We ran PBEsol on ordered Sr₄CdInSn₀.₅Si₁.₅ (Fmm2) and found that its mixing enthalpy with respect to Pmm2 Sr₄CdInSi₂ and Pmm2 Sr₄CdInSn₂ is 5.774 meV per atom.